{"formula": "Sc4TiO8", "sg": "C2/m", "case": "-1.5% biaxial strain in the (010) plane", "xc": "rigid-ion Morse (force field)", "remark": "doubtful: it relaxed to a cell whose proportions differ from the given one's by over 8%", "volume [Å³/atom]": 13.0}
{"formula": "Pd-Zn compound Pd₃Zn", "sg": "Pmmm, orthorhombic", "xc": "vdW-DF-cx", "volume [Å³/atom]": 14.4}